[ωB97X-D3(BJ)] ligand-exchange pathway from HfH2(CH3O)2 + BH3 to HfH3(CH3O) + BH2OCH3 in the gas phase: length of the first reactant's hafnium–oxygen bond undergoing reaction = 1.91 Å, Mayer bond order of the reacting Hf-O bond in the first reactant = 1.07, Hf Hirshfeld charge (first reactant) = 0.74 e, length of the boron–hydrogen bond that reacts in the second reactant = 1.20 Å, Mayer bond order in reactant 2 of the B–H bond involved in the reaction = 0.98, q(B) (Hirshfeld, second reactant) = 0.18 e
[B3LYP-D4/C-PCM] first-formed intermediate in the aqueous reaction of HF2⁻ with the HfO2 model cluster Hf(OH)3-OHf(OH)3 that breaks the hafnium–oxygen bond, 4 further explicit waters, etchant at 1 mol/L, a path on which the metal first binds the new group; at this point: with the bond whole and a new group other than water on the metal: distance between the central Hf and the leaving O = 2.146 Å, hafnium–fluorine distance in the new bond = 2.008 Å, angle θ between the newly formed bond and the bond to the leaving group (LG) = 169 °
[r²SCAN+rVV10] monolayer HfOI2 in the NbOI2 structure, relaxed from a polar start (remark: not checked against measurements; it has no polar well): Hf-O bond length (6-coordinated Hf) = 1.98 Å, Hf-I bond length (6-coordinated Hf) = 2.91 Å
[ωB97X-D3(BJ)] ligand-exchange pathway from Hf(CH3O)4 + GeH4 to HfH(CH3O)3 + GeH3OCH3 in the gas phase: length of the first reactant's hafnium–oxygen bond undergoing reaction = 1.93 Å, Mayer bond order of the reacting Hf-O bond in the first reactant = 0.98, Hf Hirshfeld charge (first reactant) = 0.88 e, length of the germanium–hydrogen bond that reacts in the second reactant = 1.53 Å, Mayer bond order in reactant 2 of the Ge–H bond involved in the reaction = 0.96, q(Ge) (Hirshfeld, second reactant) = 0.24 e
[ωB97X-D3(BJ)] Hf(CH3O)(OH)3 + H2O → Hf(OH)4 + CH3OH (gas-phase protonolysis): length of the newly formed Hf–O bond in the first product = 1.93 Å, MBO(Hf–O) for the new bond in the first product = 0.99, Hirshfeld partial charge on the Hf atom of the first product = 0.88 e, H-O distance (new bond, second product) = 0.96 Å, second-product Mayer bond order for the newly created H–O bond = 0.98
[ωB97X-D3(BJ)] transition state of the gas-phase reaction Hf(MeCp)2(CH3)2 + HOSiH2OSiH2OH → Hf(OSiH2OSiH2OH)(MeCp)2(CH3) + CH4, singlet path, step 2 of 2; path: direct proton transfer from the second OH; second reactant: a molecular model of a pair of neighbouring silanols; surface modeled: silica: Hf-O bond distance (bond that forms during the reaction) = 2.38 Å, Hf–O Mayer BO (bond made in the reaction) = 0.42, H-C bond distance (bond that forms during the reaction) = 1.10 Å, H–C Mayer BO (bond made in the reaction) = 0.99, H-O bond distance (bond that forms during the reaction) = 1.17 Å, H–O Mayer BO (bond made in the reaction) = 0.48
[ωB97X-D3(BJ)] the gas-phase protolysis HfI4 + CH3CH(CH3)OH → Hf(CH3CH(CH3)O)I3 + HI: length of the newly formed Hf–O bond in the first product = 1.86 Å, MBO(Hf–O) for the new bond in the first product = 1.24, Hirshfeld partial charge on the Hf atom of the first product = 0.51 e, H-I distance (new bond, second product) = 1.61 Å, second-product Mayer bond order for the newly created H–I bond = 0.99